First-principles data

When Pd$_2$MgCa$_2$ (Immm) is calculated with r²SCAN, the width of the hyperbolic range of photon energy is 0.00 eV, the chroma C* is 12, the lightness L* is 79, the redness a* is 9, the yellowness b* is 7 and the least plasma energy over polarisations is 4.57 eV. When Hf2Mo2C3 (C2/m) is calculated with r²SCAN, the width of the hyperbolic range of photon energy is 0.00 eV, the chroma C* is 4, the lightness L* is 76, the redness a* is -3, the yellowness b* is 2 and the least plasma energy over polarisations is 3.27 eV. When Tb2Rh5P2 (P4/mmm) is calculated with r²SCAN, the width of the hyperbolic range of photon energy is 0.00 eV, the chroma C* is 4, the lightness L* is 81, the redness a* is 1, the yellowness b* is 3 and the least plasma energy over polarisations is 3.51 eV. We ran r²SCAN on delta-TaN (Fm$\bar{3}$m) and found that its width of the hyperbolic range of photon energy is 0.00 eV, its chroma C* is 2, its lightness L* is 96, its redness a* is 2, its least plasma energy over polarisations is 10.99 eV and its ratio of the second-greatest to the greatest of the three principal plasma energies is 1. We ran r2SCAN+rVV10 on BiTe (R3m) and found that its width of the hyperbolic range of photon energy is 0.00 eV, its chroma C* is 1, its lightness L* is 86, its redness a* is 0.00, its yellowness b* is -1 and its least plasma energy over polarisations is 1.44 eV. When Al$_9$In$_6$Ca$_5$ (R$\bar{3}$m) is calculated with r²SCAN, the width of the hyperbolic range of photon energy is 0.00 eV, the chroma C* is 1, the lightness L* is 92, the redness a* is -1, the yellowness b* is 1 and the least plasma energy over polarisations is 5.07 eV. We ran r2SCAN+rVV10 on Hf$_3$AlS$_6$ (C2/m) and found that its width of the hyperbolic range of photon energy is 0.00 eV, its chroma C* is 28, its lightness L* is 47, its redness a* is 22, its yellowness b* is -17 and its least plasma energy over polarisations is 2.53 eV. We ran r2SCAN+rVV10 on Sn$_3$In$_3$AuPt$_2$ (P3m1) and found that its width of the hyperbolic range of photon energy is 0.00 eV, its chroma C* is 5, its lightness L* is 81, its redness a* is 0.00, its yellowness b* is -5 and its least plasma energy over polarisations is 5.93 eV. We ran r²SCAN on MgGa (P42/mnm) and found that its width of the hyperbolic range of photon energy is 0.00 eV, its chroma C* is 2, its lightness L* is 89, its redness a* is 1, its yellowness b* is 2 and its least plasma energy over polarisations is 3.73 eV. We ran r²SCAN on Ni2Al3Ge (Pnma) and found that its width of the hyperbolic range of photon energy is 0.00 eV, its chroma C* is 12, its lightness L* is 68, its redness a* is 11, its yellowness b* is -5 and its least plasma energy over polarisations is 5.69 eV. When SnIn$_3$Cu$_2$ (Fmm2) is calculated with r²SCAN, the width of the hyperbolic range of photon energy is 0.00 eV, the chroma C* is 1, the lightness L* is 92, the redness a* is -1, the yellowness b* is 0.0 and the least plasma energy over polarisations is 7.11 eV. We ran r2SCAN+rVV10 on BiGa (P4/nmm) and found that its width of the hyperbolic range of photon energy is 0.29 eV, its chroma C* is 2, its lightness L* is 89, its redness a* is -2, its yellowness b* is 2 and its least plasma energy over polarisations is 3.79 eV. We ran r²SCAN on IrTe5 (P-3m1) and found that its width of the hyperbolic range of photon energy is 0.00 eV, its chroma C* is 4, its lightness L* is 87, its redness a* is -1, its yellowness b* is 4 and its least plasma energy over polarisations is 3.66 eV. When IrPdPt (P4/nmm) is calculated with r2SCAN+rVV10, the width of the hyperbolic range of photon energy is 0.00 eV, the chroma C* is 2, the lightness L* is 90, the redness a* is 1, the yellowness b* is 2 and the least plasma energy over polarisations is 4.83 eV. When GeSb4Te4 (P-3m1) is calculated with r2SCAN+D4, the width of the hyperbolic range of photon energy is 0.00 eV, the chroma C* is 3, the lightness L* is 88, the redness a* is 1, the yellowness b* is -3 and the share of sunlight that a flat surface absorbs is 31 %. We ran r²SCAN on RhSm$_2$Ca$_5$ (R$\bar{3}$m) and found that its width of the hyperbolic range of photon energy is 0.00 eV, its chroma C* is 11, its lightness L* is 78, its redness a* is 3, its yellowness b* is 11 and its least plasma energy over polarisations is 3.01 eV. When Ti$_2$MgN$_3$ (Immm) is calculated with r²SCAN, the width of the hyperbolic range of photon energy is 0.01 eV, the chroma C* is 7, the lightness L* is 53, the redness a* is 0.00, the yellowness b* is -7 and the least plasma energy over polarisations is 3.64 eV. When In$_4$CuN$_4$ (P$\bar{6}$m2) is calculated with r²SCAN, the width of the hyperbolic range of photon energy is 0.00 eV, the chroma C* is 8, the lightness L* is 53, the redness a* is 6, the yellowness b* is -4 and the share of sunlight that a flat surface absorbs is 74 %. We ran r²SCAN on Zr$_6$N$_7$ (R$\bar{3}$) and found that its width of the hyperbolic range of photon energy is 0.00 eV, its chroma C* is 38, its lightness L* is 51, its redness a* is 36, its yellowness b* is -12 and its least plasma energy over polarisations is 4.51 eV. We ran r²SCAN on Rh$_2$PrSbN (Cmcm) and found that its width of the hyperbolic range of photon energy is 0.00 eV, its chroma C* is 4, its lightness L* is 76, its redness a* is 0.00, its yellowness b* is 4 and its least plasma energy over polarisations is 2.76 eV. When Ho$_3$AsSeS (P6$_3$mc) is calculated with r2SCAN+rVV10, the width of the hyperbolic range of photon energy is 0.00 eV, the chroma C* is 36, the lightness L* is 62, the redness a* is 27, the yellowness b* is 24 and the least plasma energy over polarisations is 2.76 eV. We ran r²SCAN on Au$_3$AgRb$_3$ (Imm2) and found that its width of the hyperbolic range of photon energy is 1.12 eV, its chroma C* is 10, its lightness L* is 70, its redness a* is 2, its yellowness b* is 10 and its least plasma energy over polarisations is 1.73 eV. When PtTe$_4$ (R$\bar{3}$m) is calculated with r2SCAN+rVV10, the width of the hyperbolic range of photon energy is 0.00 eV, the chroma C* is 3, the lightness L* is 94, the redness a* is 0.00, the yellowness b* is 3 and the least plasma energy over polarisations is 7.32 eV. We ran r²SCAN on HgSbP (P3m1) and found that its width of the hyperbolic range of photon energy is 0.00 eV, its chroma C* is 8, its lightness L* is 80, its redness a* is -1, its yellowness b* is -8 and its least plasma energy over polarisations is 4.72 eV. When Li2SiSb (P4/mmm) is calculated with r²SCAN, the width of the hyperbolic range of photon energy is 1.20 eV, the chroma C* is 7, the lightness L* is 82, the redness a* is 7, the yellowness b* is 1 and the least plasma energy over polarisations is 5.43 eV. We ran r2SCAN+rVV10 on Th2SCl2 (R-3m) and found that its width of the hyperbolic range of photon energy is 0.84 eV, its chroma C* is 14, its lightness L* is 69, its redness a* is 10, its yellowness b* is 10 and its least plasma energy over polarisations is 0.17 eV. We ran r²SCAN on PdCa$_3$Na$_5$ (P$\bar{6}$2m) and found that its width of the hyperbolic range of photon energy is 0.00 eV, its chroma C* is 8, its lightness L* is 93, its redness a* is -2, its yellowness b* is 8 and its least plasma energy over polarisations is 3.70 eV. When U2Fe2C3 (C2/m) is calculated with r²SCAN, the width of the hyperbolic range of photon energy is 0.00 eV, the chroma C* is 7, the lightness L* is 78, the redness a* is 0.00, the yellowness b* is 7 and the share of sunlight that a flat surface absorbs is 42 %. We ran r²SCAN on Hg$_2$Mg (P6$_2$22) and found that its width of the hyperbolic range of photon energy is 0.00 eV, its chroma C* is 4, its lightness L* is 91, its redness a* is -4, its yellowness b* is -2 and its least plasma energy over polarisations is 4.36 eV. When V$_2$N (P4$_2$/mnm) is calculated with r²SCAN, the width of the hyperbolic range of photon energy is 0.00 eV, the chroma C* is 6, the lightness L* is 81, the redness a* is 1, the yellowness b* is 6 and the least plasma energy over polarisations is 3.62 eV. We ran r²SCAN on Re$_2$NbTa (Fm$\bar{3}$m) and found that its width of the hyperbolic range of photon energy is 0.00 eV, its chroma C* is 7, its lightness L* is 81, its redness a* is 2, its yellowness b* is 6 and its least plasma energy over polarisations is 5.02 eV. We ran r²SCAN on W$_7$Ti (Im$\bar{3}$m) and found that its width of the hyperbolic range of photon energy is 0.00 eV, its chroma C* is 4, its lightness L* is 80, its redness a* is 1, its yellowness b* is 4 and its least plasma energy over polarisations is 5.94 eV.